First-principles data

## Mg₄Se₃S (R3m, No. 160)
r²SCAN and r²SCAN+rVV10 results
ordinary index of refraction no (E ⊥ c): 2.035
index of refraction for c-polarized light: 2.031

## Ca₂CuO₂F₂ (I4/mmm, No. 139)
r2SCAN results
Ca phonon band center: 220 cm⁻¹
Cu phonon band center: 229 cm⁻¹
O phonon band center: 372 cm⁻¹
F phonon band center: 270 cm⁻¹

## SrSnTeO₆ (P312, No. 149)
r2SCAN results
ω_max: 708 cm⁻¹
ωLO,max at Γ: 708 cm⁻¹
⟨ωph⟩: 374 cm⁻¹
ΘD from the first moment of the phonon DOS: 717 K
widest gap in the phonon density of states: 82 cm⁻¹
zero-point vibrational energy: 69.5 meV atom⁻¹

## Ag₃PdF₇ (Cm, No. 8)
r2SCAN results
remark: signs depend on the cell's orientation
piezoelectric coefficient e11: 0.08 C m⁻²
piezoelectric coefficient e12: 0.16 C m⁻²
piezoelectric coefficient e13: 0.30 C m⁻²
piezoelectric coefficient e15: 0.04 C m⁻²
piezoelectric coefficient e24: 0.65 C m⁻²
piezoelectric coefficient e26: -0.18 C m⁻²